Computed values

bulk diffusion of Si in Al by DFT-PBEsol (remark: the same calculation in r2SCAN missed its lab check) => Qd, including any defect formation 1.28 eV
amorphous In-Zn-O with In:Zn = 1:2, O atom (bonded to 4 Zn; 3.41 Å from the defect) at interstitial H (charge -1; as H on metal; nearest metals Zn at 1.6 Å, Zn at 1.9 Å, In at 2.2 Å, Zn at 3.0 Å and In at 3.4 Å) by LAK on r2SCAN geometries (remark: such values missed their lab check; a learned potential made the glass; usually not the lowest form at this charge) => ¹⁷O quadrupole coupling C_Q (eQV_zz/h) 3.24 MHz